DFT results

orthorhombic PtSbTe (Pmn2<sub>1</sub>, #31) / r2SCAN+rVV10 / wavelength at the reflectance minimum 730 nm / dip reflectivity R<sub>dip</sub> 42 %
hexagonal Zr<sub>4</sub>AuGaN<sub>2</sub> (P-6m2, #187) / DFT (r2SCAN) / mean Bader effective charge Q<sub>B</sub> of Zr 1.64 e / mean Bader effective charge Q<sub>B</sub> of Au -1.49 e / mean Bader effective charge Q<sub>B</sub> of Ga -1.14 e / mean Bader effective charge Q<sub>B</sub> of N -1.97 e
hexagonal Mn<sub>4</sub>SiO<sub>7</sub> (P6<sub>3</sub>, #173) / r2SCAN+U / elastic constant C<sub>11</sub> 183 GPa / elastic constant C<sub>12</sub> 91.8 GPa / elastic constant C<sub>13</sub> 85.2 GPa / elastic constant C<sub>33</sub> 295 GPa / elastic constant C<sub>44</sub> 52.8 GPa
Ba2BiMnO6 (Fm-3m) / r2SCAN+U / bare plasma frequency ω<sub>pl</sub> 2.14 eV / Fermi velocity v<sub>F</sub> (rms) 5.39 ×10⁵ m/s / ρ·λ 59.3 ×10⁻¹⁶ Ω m²
Y2RuSn2 (C2/m) / DFT (r2SCAN) / 400–700 nm absorption cross section per volume of a sphere in water in the small-particle limit 17 μm²/μm³ / 700–1350 nm absorption cross section per volume of a sphere in water in the small-particle limit 5.8 μm²/μm³
YScPt2 (P21/m) / DFT (r2SCAN) / yttrium 4d density of states at the Fermi energy per eV per yttrium atom 0.65 / scandium 3d density of states at the Fermi energy per eV per scandium atom 0.57 / platinum 5d density of states at the Fermi energy per eV per platinum atom 0.13
monoclinic AuTa<sub>2</sub>S<sub>6</sub> (C2/m, #12) / r2SCAN+rVV10 / EFG V<sub>zz</sub> (Ta) -13.3 ×10²¹ V/m² / η of the EFG at Ta 0.75 / unsigned quadrupole coupling constant (QCC) of Ta 1020 MHz / highest NQR transition frequency for Ta 205 MHz
monoclinic Nb<sub>4</sub>WRh (P2/m, #10) / DFT (r2SCAN) / ε″ (interband, 0.5 eV) 130 / ε″ (interband, 0.75 eV) 88 / ε″ (interband, 1 eV) 66 / ε″ (interband, 1.25 eV) 54 / ε″ (interband, 1.5 eV) 49 / ε″ (interband, 2 eV) 30
cubic TiMn (Pm-3m, #221) / r2SCAN + SOC / magnetic polarization J (spin only) 0.40 T
Sr2AuGe2 (C2/m) / DFT (r2SCAN) / bulk modulus B 47 GPa
Mn2(SO4)3 (C2/c) / r2SCAN+U / manganese 3d occupation number per atom 4.9 / normalized first moment of the occupied Mn 3d projected density of states about the VBM -3.35 eV / sulfur 3p occupation number per atom 1.2 / normalized first moment of the occupied S 3p projected density of states about the VBM -6.25 eV / oxygen 2p occupation number per atom 4.9 / normalized first moment of the occupied O 2p projected density of states about the VBM -3.08 eV
orthorhombic Ti<sub>3</sub>WIr<sub>2</sub> (Cmmm, #65) / DFT (r2SCAN) / mean Bader basin volume V<sub>Bader</sub> of Ti 9.1 Å3 / mean Bader basin volume V<sub>Bader</sub> of W 19.6 Å3 / mean Bader basin volume V<sub>Bader</sub> of Ir 21.7 Å3
monoclinic Mg<sub>2</sub>PdAu<sub>2</sub> (C2/m, #12) / DFT (r2SCAN) / palladium 4d density of states at the Fermi energy per eV per palladium atom 0.14 / gold 5d density of states at the Fermi energy per eV per gold atom 0.046
cubic ordered CoGa<sub>0.5</sub>Al<sub>0.5</sub> (Fm-3m, #225) / DFT (r2SCAN) / average volume per atom 12 Å³ per atom
tetragonal La<sub>2</sub>Pt<sub>3</sub>CuSi<sub>4</sub> (P-4m2, #115) / DFT (r2SCAN) / bulk modulus B 144 GPa
trigonal Li<sub>2</sub>HfN<sub>2</sub> (P-3m1, #164) / DFT (r2SCAN) / mean Bader effective charge Q<sub>B</sub> of Li 0.85 e / mean Bader effective charge Q<sub>B</sub> of Hf 2.36 e / mean Bader effective charge Q<sub>B</sub> of N -2.03 e